First-principles data

Compound	Space group	System	Theory	Remark	Result
4H-SiC	P63mc	Si on C's site next to Ti on Si's site, 4H polytype, charge -1, spin 1/2, on the quasi-cubic site of C and the quasi-cubic site of Si, about Cs symmetry, nucleus: Si with 4 C at 1.83 to 1.90 Å, 3.23 Å from the atom with the most spin, mean of 2 alike	HSE06	the isotropic part lacks core polarization	isotropic hyperfine constant a(²⁹Si) -21.0 MHz; anisotropic part b of the silicon-29 hyperfine interaction (where A∥ = a + 2b) -1.14 MHz
Ag at the Σ9 symmetric tilt grain boundary with [1-10] tilt axis and (221) habit plane in fcc Rh	-	1 solute atom per 0.87 nm²	RPBE	only its sign in r2SCAN was checked against measurements	solute-induced change in the work of separation per solute atom in the Rice-Wang model, solute staying where cleavage leaves it (negative = embrittling) -0.65 eV
amorphous 2:1:3 indium-gallium-zinc oxide	-	O atom (bonded to 2 In, 1 Ga and 1 Zn; 3.75 Å from the defect) at interstitial H (charge -1; as H on metal; nearest metals Zn at 1.7 Å, In at 1.8 Å, Zn at 2.7 Å, Zn at 2.8 Å and Zn at 3.0 Å)	r2SCAN	such values missed their lab check; a learned potential made the glass; usually not the lowest form at this charge; includes a lasting rearrangement of the glass	C_Q(¹⁷O) 3.19 MHz; quadrupolar asymmetry 0.89
aqueous Si–H oxidation of SiH2(OH)-H with H2O2 as the oxidant	-	alternative path (not the lowest found) via multi-step oxidation, 3 extra explicit waters, 1 M etchant	ωB97M-V/C-PCM//B3LYP-D4	this method missed its lab check; probably too high, as this functional overestimates saddles with a long O-O bond	Gibbs free energy barrier at 25 °C (largest rise from the reactants or any preceding minimum) 127.5 kJ mol⁻¹
amorphous 4:1:1 indium-gallium-zinc oxide	-	In atom (bonded to 5 O; 3.20 Å from the defect) at an O vacancy holding one H (charge +1; as H on metal; the missing O was bonded to 3 In; nearest metals In at 2.1 Å, In at 2.2 Å, In at 2.2 Å, In at 3.0 Å and In at 3.5 Å)	HSE06 on r²SCAN geometries	such values missed their lab check, which had only other elements; a learned potential made the glass	C_Q(¹¹⁵In) 254 MHz
cubic gallium(III) arsenide	F-43m	nickel interstitial at the As-core Lomer edge dislocation, Burgers vector 1/2⟨110⟩, line along ⟨110⟩, glide plane (001), core structure: 5/7 ring, one defect per 16.0 Å of line	r2SCAN	the crystal between the cell's cores is strongly sheared	distance between Ni and its closest neighboring atom at the core, charge 0 2.35 Å; q_Löwdin(Ni) at the dislocation core, defect charge q = 0 0.53 e; distance r from the core center, most stable site, charge state 0 3.0 Å; excess Voronoi volume of its most stable site in the clean dislocation core, for charge state 0 13.1 %
a-Si3N4 with 4.3 NH2 sites/nm² and 4.3 NH sites/nm²	-	band of the wag of NH2 bonded to Si (one mode per cell) at the reacting site before the step N-H* + SiMe3(NMe2) → N-SiMe3* + HNMe2, 1.2 nm² supercell	rev-vdW-DF2	not checked against measurements; one small patch, and a learned potential made the glass; less sure, as it couples to atoms that were held	out-of-plane IR intensity per cell 23 km/mol
H loss from adsorbed Ni(CH2CHCH2)2 to give Ni(CH2CHCH2)(CH2CHCH)* and H* on the Al/Ni termination of NiAl(110) in the presence of preadsorbed Ni (22.4 atoms nm⁻²)	-	0.94 nm² surface supercell	harmonic transition-state theory on r²SCAN+rVV10//rev-vdW-DF2	the same calculation in rev-vdW-DF2 missed its lab check on clean surfaces' barriers; the surface itself rearranges; may include the slab's own magnetism; may be too fast, as any rise to the separated fragments isn't counted	log10 of the reaction probability per gas-surface collision at 300 °C 0.0
wurtzite gallium(III) nitride	-	Pt atom occupying a Ga lattice site, charge state -1, 2 unpaired electrons	r2SCAN	-	on-site IFC of Pt (softest axis) 7.3 eV/Å²; middle eigenvalue of the on-site force-constant matrix of Pt 7.3 eV/Å²; on-site spring constant k_max of platinum in the direction of greatest stiffness 13.8 eV/Å²
reaction ScCp2Cl* → ScCp2* + Cl* on Al/Sc-terminated Al3Sc(111) precovered with 6.9 Cl per nm²	-	2.03 nm² surface supercell	r²SCAN+rVV10//rev-vdW-DF2	the same calculation in rev-vdW-DF2 missed its lab check on clean surfaces' barriers; the barrier may be too high, as the path starts above the reactants' lowest state; any barrier to entering the layer is left out	transition-state level on the energy profile, with the gas-phase reactant as zero -0.43 eV
sapphire (aluminum oxide)	-	Zn–vacancy defect pair (Zn_Al–V_Al), lowest-energy structure taken separately for each charge	r2SCAN	the pair may not be bound; its two charges lie on unlike sites or axes; not checked against measurements	(2-/3-) charge transition level above the VBM 1.34 eV; shift per unit pressure of the (-2/-3) defect level measured from the valence band edge, ET − EV 15 meV/GPa; linear pressure coefficient of E_CBM − ε(-2/-3) 35 meV/GPa
α-quartz SiO2(10-10) with 7.6 vicinal silanols per nm² and adsorbed BCl3	-	molecular adsorption, coverage 0.76 nm⁻²	r²SCAN+rVV10	this method missed its lab check	E_slab+ads − E_slab − E_ads,free -0.71 eV
hydroxylated m-HfO2(-111) slab with 2.3 singly coordinated and 2.3 bridge-bonded OH groups per nm² of surface	-	Cl atom (in Cl3Ge; bonded to Ge) of reacted GeCl4 (split into Cl3Ge (on Hf and O) and Cl (on Hf)), 0.76 nm⁻² coverage	r²SCAN on r²SCAN+rVV10 geometries	other products may be lower	ground-state Bader charge of Cl -0.54 e; Bader charge of Cl with the core hole (hole charge included) 0.11 e; ΔN_Bader of the adsorbate (core-hole state minus ground state, overestimates charge transfer) 0.23
cubic platinum dialuminide	Fm-3m	fluorite phase, relaxed tensile test along [100], constant confining pressure of 8 GPa, σ and ε referenced to the hydrostatically compressed crystal	PBEsol	-	Cauchy stress at 1% tensile strain 0.97 GPa; Cauchy stress at 2.5% tensile strain 2.31 GPa; Cauchy stress at 5% tensile strain 4.39 GPa; Cauchy stress at 7.5% tensile strain 6.30 GPa
Ir(CH2CHCH2)(CO)3* → Ir(CO)3* + CH2CHCH2* on Ir(211) precovered with 7.7 O atoms/nm²	-	1.82 nm² surface supercell	harmonic transition-state theory on optB88-vdW//rev-vdW-DF2	the same calculation in rev-vdW-DF2 missed its lab check on clean surfaces' barriers; the barrier may be too high, as the path starts above the reactants' lowest state; a lower path may have been missed; may be too fast, as any rise to the separated fragments isn't counted	log₁₀ of the reaction probability per gas-surface collision at 300 °C, without blocking by the layer 0.0
Pca2_1 HfO2(111) ferroelectric capacitor with V(111) electrodes under short-circuit boundary conditions	-	abrupt single-domain model, 6 cation planes across the film, bcc V lattice-matched to the film by strain, cubic fluorite as the polarization reference	PBEsol on r²SCAN+rVV10 geometries	not checked against measurements; an electrode reconstructed	normal component of the electric field within the film (negative if directed against the polarisation) 1.0 MV/cm
product complex of the gas-phase silylation Ru(CH2CHCH2)2(cod) + Si2H6 → Ru(CH2CHCH2)(SiH3)(cod) + SiH3CH2CHCH2	-	singlet; cod: 1,5-cyclooctadiene	PBE0-D3(BJ)//ωB97X-D3(BJ)	not checked against measurements	enthalpy relative to the separated reactants at 298 K -36.4 kJ mol⁻¹
amorphous 1:4:1 indium-gallium-zinc oxide	-	Zn atom (bonded to 4 O at 1.91 to 2.15 Å), melt-quench model no. 8, without defects	LAK on r²SCAN geometries	such values missed their lab check; a learned potential made the glass	nuclear quadrupole coupling constant C_Q of ⁶⁷Zn 35.4 MHz
amorphous Ga-Zn mixed oxide with a molar Ga-to-Zn ratio of 1:2	-	Zn atom (bonded to 3 O at 1.85 to 2.00 Å), melt-quench model no. 4, without defects	LAK on r²SCAN geometries	such values missed their lab check; a learned potential made the glass	nuclear quadrupole coupling constant C_Q of ⁶⁷Zn 51.5 MHz
gas-phase abstraction by NH2 from Co(acetylacetonate)2, giving Co(CH3C(O)CHC(CH2)O)(acetylacetonate) + NH3	-	acac: acetylacetonate	PBE0-D3(BJ)//ωB97X-D3(BJ)	the same calculation in ωB97M-V missed its lab check on activation energies	activation enthalpy at 298 K (from separated reactants, quintet path) 9.3 kJ/mol
cyclo[CCCCHCH] adsorbed on Si/Ti-terminated Ti5Si3(0001)	-	-	RPBE//rev-vdW-DF2	the same calculation in rev-vdW-DF2 missed its lab check; the program warned about an electronic state	E_f (vs. CH4(g), H2(g)) 6.06 eV
an extra C atom in amorphous W64B20N16	-	in one cell, at the most stable site, with nearby atoms W 2.12, W 2.12, W 2.13, W 2.13, W 2.21, W 2.21 Å away, without zero-point energy	r2SCAN	not checked against measurements; a cell of the glass isn't fully settled; a learned potential made the glass	solution energy per atom at the lowest-energy site, referenced to diamond -0.27 eV
zinc-blende indium(III) phosphide	-	P–Sn defect pair (P_In–Sn_In), charge +1, Cs symmetry, local vibrational mode: the 3rd highest of 11, mostly of atoms other than the defect's P, in a phonon gap	RPBE at r²SCAN's lattice	its lab check passed, but had no case like this	vibrational wavenumber in the harmonic approximation using a cell with 64 sites and a single k point 283 cm-1
Cr at the Σ7 (321)[-111] STGB of bcc Mo	-	solute swapped for a Mo atom 1.8 Å from the plane of the boundary, one per 0.93 nm² of boundary area	r2SCAN	this method missed its lab check	segregation energy ΔE_seg from a bulk Mo substitutional site (negative if bound) -0.44 eV
IrSi	Pnma	Fe on Ir's site, rich limits set by the pure elements or spontaneous vacancies, ignoring other compounds	RPBE on r²SCAN geometries	not checked against measurements	Fe impurity formation energy in the Ir-rich limit, referenced to bulk Fe 0.70 eV; Fe impurity formation energy in the Si-rich limit, referenced to bulk Fe -0.63 eV
Sb-doped 4H-SiC (P6₃mc, 0.781% of C sites substituted, 3.8×10²⁰ cm⁻³)	-	neutral dopant superlattice, h site with 4 Si nearest neighbors, lattice fixed at the undoped r2SCAN value, 3m site	r2SCAN	not checked against measurements; another form is close in energy, and other methods may prefer it	interatomic distance from Sb averaged over its first nearest neighbors (1NN) 2.313 Å; smallest first-neighbour distance around antimony 2.310 Å; max. Sb NN distance 2.323 Å; Sb off-center displacement 0.00 Å; mean undoped-host bond length at the substitution site 1.886 Å; direction-averaged linear strain of the lattice at zero stress 0.290 %
trigonal Ni2Al3	P-3m1	unsupported 1.4-nm-thick nanosheet with (11-20) faces, made, at 300 K, for charge transport in the [0001] direction in a slab of 7 atomic planes	r2SCAN	not checked against measurements	ballistic conductance per width G/W at -0.2 eV relative to the Fermi level 10.5 G₀/nm; ballistic conductance per width G/W at -0.1 eV relative to the Fermi level 10.2 G₀/nm; ballistic conductance per width G/W at +0.1 eV relative to the Fermi level 9.70 G₀/nm; ballistic conductance per width G/W at +0.2 eV relative to the Fermi level 9.32 G₀/nm
the aqueous cleavage of the Si-N bond of SiF3-N(SiH3)2 (a cluster model of silicon nitride) by H3PO4 with H3O⁺	-	3 further explicit waters, etchant at 1 mol/L, its parts already together, associative path	PBE0-D3(BJ)/SMD//B3LYP-D4	this method missed its lab check; ωB97M-V's Si-N barriers are far below those from measured etch rates	Gibbs free energy barrier at 25 °C (largest rise from the reactants or any preceding minimum) 44.9 kJ mol⁻¹; log10 of the per-bond transition state theory rate in s⁻¹ at 25 °C with 1 M preformed etchant complex 4.9
reaction Al(N(CH3)2)3* → Al(N(CH3)2)2* + N(CH3)2* on Al-terminated RuAl(100) precovered with 3.1 N(CH3)2 per nm²	-	1.61 nm² surface supercell	RPBE//rev-vdW-DF2	the layer rearranges into a higher form than its reference, and a lower one may exist; the search may have missed a lower arrangement of the layer	transition-state energy relative to that on the clean surface, both referenced to the gas phase 2.10 eV
triclinic Ge4SeS3	P-1	Ta atom occupying a Ge lattice site, ordered alloy, Wyckoff position 2i, coordinated by 3 S at an average distance of 2.44 Å	r²SCAN+rVV10	the spin is unsure	unpaired electron number in the q = +3 state 0.0; unpaired electron number in the q = +2 state 1; unpaired electron number in the q = +1 state 2; unpaired electron number in the q = -2 state 1; Ta site-projected magnetic moment inside the PAW augmentation sphere, defect charge +2 0.61 μB; Ta site-projected magnetic moment inside the PAW augmentation sphere, defect charge +1 1.05 μB
formation of [Cu(C7H6N2)(H2O)5]²⁺ from [Cu(H2O)6]²⁺ and C7H6N2 in aqueous solution with release of H2O	-	ligand, in any protonation state: benzimidazole	LC-ωPBE-D3(BJ)/SMD//B3LYP-D4 with no outer waters	the same calculation in ωB97M-V/SMD missed its lab check; the method's mean absolute error on like measurements is 10.4 log units	log10 of the stability constant at 25 °C 6.7
tetragonal hafnium orthosilicate	I4_1/amd	La–P defect pair (La_Hf–P_Si), charge -1, spin 1/2, about C1 symmetry, nucleus: O with 1 P at 1.68 Å and 2 Hf at 2.11 to 2.18 Å, 1.68 Å from the atom with the most spin	HSE06	this charge is never the stable one	Np↑ − Np↓ in the atom's PAW sphere 0.113 electrons